First-principles data

Crystal	Space group	System	Functional	Total magnetic moment per cell [μ_B]	Largest atomic spin magnetic moment [μ_B]
hafnium oxide	P42/nmc	W_Hf, 25% W-doped	DFT (r2SCAN)	2	1.105
2H-copper aluminum oxide	-	Se_Al, 1 of 8 replaced	r²SCAN+rVV10	1	0.405